A vacancy–Zn defect pair (V_Ta–Zn_Ta) in theta-tantalum nitride (space group #187) (in the energetically most favorable arrangement on its migration route) was studied in RPBE (remark: not checked against measurements), where its P_min, lowest principal value of the elastic dipole tensor Pij (P > 0 for expansion) equals -24.9 eV, its intermediate eigenvalue of the elastic dipole tensor (positive for lattice expansion) equals -0.9 eV and its highest principal component of the elastic dipole tensor, P_max (positive for expansion of the host) equals 0.9 eV.
A vacancy of N next to a vacancy of Si in beta-Si3N4 (space group P63/m) (in its lowest form at each charge) was studied in DD-r²SCAN (remark: not checked against measurements), where its relaxation volume at charge -3, Fermi level at the top of the valence band equals -1.2 Å3, its relaxation volume for q = -3, EF at the CBM equals -7.9 Å3, its ∂E^f/∂ε_biax, (001) plane, tensile ε > 0, q = -3, EF = VBM equals 150 meV/%, its rate of change of the formation energy with uniaxial-stress tensile strain along [100], q = -3, Fermi energy at the valence band edge, lowest value over orientations equals -47 meV/% and its max. dE_f/dε over orientations (uniaxial stress ∥ [100], tensile ε > 0, q = -3, EF = E_VBM) equals 101 meV/%.
Within HSE06, Ru on Si's site in 4H-SiC (space group P63mc) (4H polytype, hexagonal (h) Si site, neutral) (remark: from a small supercell, whose images affect the defect strongly) is found to have an on-site force constant of Ru along the softest direction of 21.7 eV/Å², a middle eigenvalue of the on-site force-constant matrix of Ru of 21.7 eV/Å² and a Ru self-force constant along the stiffest principal axis of 22.4 eV/Å².
Sb incorporated on the Al sublattice in CuAu-ordered Ga0.5Al0.5As (chemically ordered alloy) was studied in G0W0 from r²SCAN + r²SCAN relaxation energies (remark: not converged with the cell's size; not checked against measurements), where its (+2/+1) defect level above the top of the valence band equals 0.94 eV and its (+1/0) defect level above the top of the valence band equals 1.39 eV.
the Σ3 (22-1)/(001)[1-10] asymmetric tilt grain boundary in fcc Rh was studied in PBEsol (remark: the same calculation in r2SCAN missed its lab check), where its σGB (grain boundary energy) equals 1.275 J/m².
the gas-phase dissociative electron attachment e⁻ + SnCl3(SMe) → SnCl3⁻ + SMe was studied in B2GP-PLYP-D3(BJ)//ωB97X-D3(BJ) (remark: not checked against measurements), where its thermodynamic threshold energy at 0 K equals -1.38 eV.
Within HSE06 on r²SCAN geometries, an O atom (bonded to 2 In and 1 Zn; to 2 In, 1 Ga and 1 Zn without the defect; 1.69 Å from the defect) at an O vacancy (charge +2; the missing O was bonded to 2 In and 2 Zn; nearest metals Zn at 1.9 Å, In at 2.2 Å, In at 2.3 Å, Zn at 2.5 Å and In at 3.6 Å) in amorphous phase of In-Ga-Zn-O with 3:1:2 cation stoichiometry (remark: such values missed their lab check; a learned potential made the glass) is found to have a ¹⁷O quadrupolar coupling constant C_Q of -1.93 MHz.
The reaction Si-O + HF → Si-F + H-O of one molecule with one Si-O bond in SiO2 (amorphous, densified) (at one typical 1.63 Å bond of the attacked SiO4 unit, leaving O shared by 2 Si with a bond angle of 131°, molecule adjacent prior to reaction) was studied in r²SCAN+rVV10 (remark: the glass is a bond-switching model), where its QTAIM charge of the attacked Si center equals 3.26 e, its Bader charge on the leaving O atom equals -1.63 e, its partial charge (Bader) on the molecule's F equals -0.80 e and its partial charge (Bader) on the transferred H equals 0.76 e.
Cl occupying the oxygen site in amorphous 1:1:4 In-Ga-Zn oxide (oxygen site, nearest neighbors in the defect-free cell: Ga 1.84 Å, Zn 1.99 Å, In 2.18 Å, Zn 2.25 Å) was studied in DD-PBE0 (remark: a learned potential made the glass; not checked against measurements; one site in one model), where its (+1/-1) defect level below the bottom of the conduction band equals -0.03 eV.
Within transition-state theory with Eckart tunneling on ωB97M-V//ωB97X-D3(BJ), the gas-phase reaction RuO4 + Si(OH)(CH3)(OSiH3)2 → RuO3(OSi(CH3)(OSiH3)2)(OH) (second reactant: a molecular model of a silanol beside a methyl; surface modeled: a low-k organosilicate) (remark: not checked against measurements) is found to have a log10 k_HPL at 100 °C (k in cm³/molecule/s) of -31.6, a log10 k_HPL at 200 °C (k in cm³/molecule/s) of -28.2, a log10 k_HPL at 300 °C (k in cm³/molecule/s) of -25.9 and a log10 k_HPL at 400 °C (k in cm³/molecule/s) of -24.3.
Within binary-encounter-Bethe (BEB) theory on Hartree-Fock orbitals with an ωB97M-V threshold, gaseous RhBr3 (name: rhodium tribromide) (remark: not checked against measurements; Hartree-Fock's electronic state may differ from DFT's; a ground state's spin is unsure) is found to have a peak electron-impact total ionization cross section (TICS) of 16.9 Å² and an energy of the electron-impact ionisation cross-section maximum of 64 eV.
Within r2SCAN, In incorporated on the Al sublattice in zinc-blende aluminum phosphide is found to have a shortest In–P bond length, q = 0 of 2.49 Å and an off-center displacement of In (charge state 0) of 0.04 Å.
Within scalar-relativistic CCSD(T), a single gas-phase pair of neutral Ar and As atoms (lowest unrestricted SCF solution located) (remark: unlike r2SCAN's) is found to have a difference between the numbers of majority- and minority-spin electrons at 0.8 Å of 1.
Within PBEsol, antipolar o-Hf0.5Zr0.5O2 (Pbca) with 12.5% of cation sites occupied by Y and 12.5% by Ta (stress-free, Hf12Zr12Y4Ta4O64 SQS supercell, one configuration) (remark: not checked against measurements) is found to have a computed electronic band gap (counting any defect levels) of 3.49 eV.
A N interstitial in bixbyite indium oxide (space group #206) (lowest-energy configuration for each charge state) was studied in r2SCAN (remark: not checked against measurements), where its relaxation volume at charge +1, Fermi level at the top of the valence band equals 10.5 Å3 and its relaxation volume for q = +1, EF at the CBM equals 15.9 Å3.
Within rev-vdW-DF2, an ordered monolayer of the thiol C12H10S (R-SH → RS* + ½ H2, R = biphenyl-4-yl) on bare Au(111) substrate (3.43 molecules per square nanometre, with 1 in the computational cell) (remark: without the metal adatoms that real thiolates bind; without the herringbone reconstruction) is found to have an average number of molecule–surface bonds of 2 per molecule and a bond length ⟨r(S_mol–Au_surf)⟩ of 2.48 Å.